Compound	Space group	Theory	Result
Na4FeIn3O8	R-3m	r²SCAN+U shifted to the HSE06 gap	optical absorption edge at 1 μm⁻¹ (direct transitions only) 4.10 eV; theoretical absorption edge offset above E_g 0.60 eV; optical absorption edge at 10 μm⁻¹ (direct transitions only) 4.32 eV; direct contribution to the absorption coefficient at 589 nm 0.00 per μm; η_max of an ideal 0.5 μm thick solar cell (direct transitions only) 0.1 %
Ba6RhAs2Cl3	C2/m	r²SCAN+SOC	valence-band spin splitting Δ_v 0.00 meV; linear spin-splitting coefficient for holes 0.00 eV Å; spin-orbit-induced spin splitting in the conduction band 0.00 meV; conduction-band spin-splitting constant α 0.00 eV Å
C10H5ClO3	P-1	r²SCAN+rVV10 shifted to the HSE06 gap	n(589 nm) at 26° from the b axis 1.52; refractive index for 589 nm light polarised at an angle of 41° to the a-axis 2.01; refractive index (589 nm, 30° from c) 2.09
CaZn5Al2	Immm	r2SCAN	theoretical band-gap energy 0.00 eV